Mo-Pd compound Mo3Pd5 (Pmm2) | PBEsol | average DOS within approximately ±0.2 eV of the Fermi level 0.833 states/eV per atom